KO3Br (11-20) (R3m), 11.8 Å thin film
functional: PBEsol+D3
ionization potential: 6.42 eV

HfO2 (P42/nmc), (100) surface, 5.3 Å film
functional: LAK
ionization potential: 4.94 eV

Ba2PdO3 (010) (Immm), 4.1 Å thin film
functional: r²SCAN+rVV10
ionization potential: 3.18 eV

wurtzite aluminium phosphide (10-10) (P63mc), 16.7 Å thin film
functional: r2SCAN
ionization potential: 5.90 eV